Calculated properties

Compound  Case  Functional  Remark  Result
adsorbed MoO2Cl2 + adsorbed Si → adsorbed MoO2Cl + adsorbed SiCl on Si-terminated Mo5Si3(110)  -  RPBE//rev-vdW-DF2  this method puts whole depositions too far uphill  reaction energy (each species adsorbed separately) -0.87 eV
H-terminated Si(100)-(2×1), one H per dimer atom  etch step (*Si)2(*SiH)SiH + F2(g) → (*Si)(*SiH)SiHF + *SiF (F2 breaking the Si-Si back bond), 1.18 nm² surface cell  HSE06-D3(BJ)//r2SCAN+rVV10  not checked against measurements  reaction energy (from the separated reactants to the product) -6.69 eV; reaction energy (from the separated reactants to the product, at the best site found) -6.75 eV
SiH* → H* + Si* on F-precovered Mo(110) (10.7 F/nm²)  surface cell area 1.12 nm²  optB88-vdW//rev-vdW-DF2  not checked against measurements; the layer rearranges into a higher form than its reference, and a lower one may exist; the layer has a lower arrangement that the search missed  reaction energy (each species adsorbed separately) -0.13 eV
(0001) face of 4H-SiC with a single OH on every outermost silicon  reaction O-H* + MoCl5 → O-MoCl4* + HCl, 0.98 nm² supercell  optB88-vdW//r2SCAN+rVV10  not checked against measurements; on the hexagonally stacked one of this polytype's two terraces  reaction energy (from the separated reactants to the adsorbed products) -0.59 eV; reaction energy (from the separated reactants to the separated products) -0.23 eV; desorption energy of the gaseous product 0.36 eV
hydroxylated tetragonal SrTiO3(001), SrO-ended, with 3.3 OH that bridge two Sr and 3.3 lattice OH per nm²  etch step *Sr + *OH + HCl(g) → *Sr-Cl + H2O(g) (HCl turning OH into H2O, with its Cl going to Sr), 1.21 nm² surface cell  RPBE//r2SCAN+rVV10  not checked against measurements; the surface is metastable, as it has a lower form  reaction energy (from the separated reactants to the separated products) -0.66 eV; reaction energy (from the separated reactants to the separated products, at the best site found) -1.05 eV; reaction energy (from the separated reactants to the adsorbed products, before desorption) -1.33 eV
Co (0001), bare  reaction H2 → H* + H*, 0.84 nm² supercell  RPBE//r2SCAN+rVV10  not checked against measurements  reaction energy (from the separated reactants to the adsorbed products) -0.71 eV
Si(110)-H surface  reaction Cl(g) + H* → HCl(g) (abstraction by a radical) at a surface Si atom, 1.25 nm² surface cell  HSE06-D3(BJ)//r2SCAN+rVV10 with a ωB97M-V cluster correction  not checked against measurements  reaction energy (from the separated reactants to the separated products) -1.01 eV; reaction energy (from the separated reactants to the adsorbed products, before desorption) -1.17 eV; desorption energy of the gaseous product 0.17 eV
SiHCl* ⟶ SiCl* + H* at the Si-terminated (011) facet of RhSi (MnP structure type, lattice constants b < a < c)  -  RPBE//rev-vdW-DF2  not checked against measurements  reaction energy (each species adsorbed separately) -0.14 eV